Simulation summary

When Mn on Ga's site next to Zn on Ga's site in wurtzite GaN [P63mc] (charge +1, spin 1, about Cs symmetry, nucleus: Ga with 4 N at 1.92 to 2.03 Å, 3.2 Å from the atom with the most spin, mean of 2 alike) is calculated with PBEsol on HSE06 geometries (remark: the isotropic part lacks core polarization), the isotropic ⁶⁹Ga hyperfine coupling a is 26.5 MHz and the axial ⁶⁹Ga hyperfine coupling b (A∥ = a + 2b) is 2.54 MHz.

When Zn(Ga)-Ga(As) in GaAs (gallium arsenide) (charge 0, spin 1/2, about Cs symmetry, nucleus: Ga with 4 As at 2.45 to 2.46 Å, 6.16 Å from the atom with the most spin, mean of 2 alike) is calculated with DD-PBE0 on HSE06 geometries (remark: probably depends on the cell's size; the isotropic part lacks core polarization), the isotropic ⁶⁹Ga hyperfine coupling a is 11.2 MHz and the axial ⁶⁹Ga hyperfine coupling b (A∥ = a + 2b) is 5.65 MHz.